Task: estimate the SCAN result for CoNiSi4 (P4/mmm).
Answer: density of states within about 0.4 eV of the Fermi level 0.184 states/eV per atom

Q: What does GGA-PBEsol give for TaCrP2 (Imm2) (remark: doubtful)?
A: The net magnetic moment is 0.00 μB/atom.

Task: estimate the PET-OMAD-S (machine-learned potential) result for ZrTi2VGe4 (Pmmm).
Answer: formation energy -0.45 eV/atom

Q: What does PBEsol+D3(BJ) give for a sheet of GaSe?
A: The electron affinity is 3.95 eV.